Calculated properties

sulfur trioxide (P21/c, monoclinic) (+2.25% biaxial strain in the (001) plane) was studied in HSE06+D3(BJ), where its computed band gap equals 7.68 eV.